Computed values

Task: estimate the PBEsol ΔSCF on r2SCAN+rVV10 geometries result for a C atom (bonded to H and 3 C; one of 3 alike) of intact adsorbed La(iPrCp)3 on α-cristobalite SiO2(101) with 4.9 single silanols per nm² (coverage 0.61 per nm²) (remark: not checked against measurements).
Answer: core-level C 1s binding-energy shift (relative to C bonded to H and 3 C in gaseous La(iPrCp)3) -0.53 eV